[r²SCAN+U] Co3Hg2O8 (space group P-1, #2): volume per atom = 11 A^3/atom
[r2SCAN] La3MnIn3Ge2 (space group P-62m) (remark: metallic, and in good metals electrons carry most of the heat): B/G ratio = 1.62, vl = 4.12 km/s, shear sound velocity = 2.40 km/s, Debye sound velocity vD = 2.66 km/s, characteristic Debye temperature Θ = 270 K, minimum lattice thermal conductivity κ_min = 0.58 W/mK
[r²SCAN+U] Co3Na2O6 (space group C2/m, #12): energy above the convex hull = 0.0 meV atom⁻¹, density = 4.77 g/cm³
[r²SCAN+rVV10 shifted to the HSE06 gap] HfCrTlSe4 (space group P2/m, #10): nb(589 nm) = 3.35, refractive index at 589 nm for light polarized at 32° to a = 3.28, refractive index at 31° from [001] at a wavelength of 589 nm = 3.64
[r2SCAN] Zr7Bi2 (space group P-62m): DOS at the Fermi level = 0.70 per eV per atom
[r²SCAN+rVV10] C20H12N4S4 (space group P-1, #2): mean net atomic charge of C from Bader analysis = 0.18 e, mean net atomic charge of H from Bader analysis = 0.08 e, mean net atomic charge of N from Bader analysis = -1.28 e, mean net atomic charge of S from Bader analysis = 0.13 e
[r2SCAN] Ta3GdO9 (space group Pnma, #62): elastic stiffness C44 = 78.7 GPa, elastic stiffness C55 = 109 GPa, elastic stiffness C66 = 97.6 GPa
[r2SCAN] CoTi6Te2 (space group P-62m, #189): elastic stiffness C11 = 224 GPa, elastic stiffness C12 = 101 GPa, elastic stiffness C13 = 79.9 GPa, elastic stiffness C33 = 202 GPa, elastic stiffness C44 = 78.9 GPa
[r2SCAN] Pd2IrY8 (space group C2/m, #12): electronic density of states N(EF) with SO coupling = 0.87 per eV per atom
[r2SCAN] Mo2W3V (space group Cmmm, #65): B0 = 284 GPa
[r2SCAN] PdGeTe (space group F-43m): Pd–Ge nearest-neighbor distance = 2.78 angstrom, Pd–Te nearest-neighbor distance = 2.78 angstrom
[r²SCAN+rVV10] InSr2SbSe5 (space group Cmc21, #36): energy offset between the first and second valence bands = 0.49 eV
[r2SCAN] Ga12Pt6Ba (space group R-3m, #166): 4p orbital population per Ga atom (occupied states) = 2.1, mean energy of the filled gallium 4p states measured from the Fermi level = -4.34 eV
[r2SCAN] CsCu3Sc2S5 (space group Cmcm): hole eff. mass (a direction) = 0.72 mₑ, hole effective mass along c = 1.0 mₑ, hole effective mass along b = 3.0 mₑ
[r2SCAN] CaLa2In (space group P4/mmm): volume per atom = 33 A^3/atom
[HSE06] C6H13NO3 (space group P-1, #2): calculated Eg^dir = 6.52 eV, calculated electronic band gap Eg with SOC included = 6.51 eV
[r2SCAN] ZnNiTa (space group Pmma, #51): heat of formation = -0.2 eV atom⁻¹
[r2SCAN] zinc pyroarsenate (space group C2/c, #15): elastic stiffness C11 = 65.7 GPa, elastic stiffness C12 = 41.7 GPa, elastic stiffness C13 = 52.7 GPa, elastic stiffness C22 = 174 GPa, elastic stiffness C23 = 91.7 GPa, elastic stiffness C33 = 177 GPa
[r2SCAN] Zn3Pd4La2 (space group Cmce, #64): volume per atom = 19 A^3/atom
[r2SCAN] ZnCuScY (space group F-43m, #216): 4d orbital population per Y atom (occupied states) = 2.6, mean energy of the filled yttrium 4d states measured from the Fermi level = -1.95 eV, 3d orbital population per Sc atom (occupied states) = 1.9, mean energy of the filled scandium 3d states measured from the Fermi level = -1.61 eV, 3d orbital population per Cu atom (occupied states) = 9.7, mean energy of the filled copper 3d states measured from the Fermi level = -3.12 eV
[r2SCAN] CoSmAsO (space group P4/nmm, #129): spectral width of the indefinite-permittivity range = 0.56 eV, ⟨ε2^inter⟩ (800–2500 nm) = 5.2
[r2SCAN] NbGd3O7 (space group Pc, #7): average atomic basin volume of gadolinium from Bader analysis = 14.9 Å^3, average atomic basin volume of niobium from Bader analysis = 9.6 Å^3, average atomic basin volume of oxygen from Bader analysis = 14.4 Å^3
[r2SCAN] SnZn3Rh4 (space group P4/mmm, #123), tin-119 Mössbauer spectra: isomer shift (IS) at the Sn site relative to CaSnO3 or SnO2 = 1.26 mm/s, Sn quadrupole splitting = -0.08 mm/s, Vzz(Sn) = 0.94 ×10²¹ V/m², EFG asymmetry parameter η at the Sn site = 0.00
[r²SCAN+U shifted to the HSE06 gap] CuMn2P3O12 (space group P-1, #2): calculated absorption onset relative to the band gap = 0.09 eV, photon energy hν at the 10 per micron onset of direct absorption = 3.31 eV, absorption coefficient at 589 nm from direct transitions = 0.00 per μm, η_max of an ideal 0.5 μm thick solar cell (direct transitions only) = 10.8 %